| Formula | Symmetry | Theory | Hole effective mass (harmonic mean over directions) [mₑ] |
|---|---|---|---|
| Bi4SeSTe4 | Pm, #6 | r2SCAN+D3(BJ) | 0.304 |